First-principles data

At the GGA-PBEsol level, a random distribution of Sn on the Al sublattice of RuAl (space group Pm-3m, no. 221) (c = 25.0/100 per lattice site, or 50% relative to Al sites only) shows a shortest distance from Al to the nearest Al of 2.94 Å, a shortest distance from Al to the nearest Sn of 2.99 Å, a shortest distance from Al to the nearest Ru of 2.54 Å, a shortest distance from Sn to the nearest Sn of 3.04 Å, a shortest distance from Sn to the nearest Ru of 2.62 Å and a shortest distance from Ru to the nearest Ru of 2.93 Å.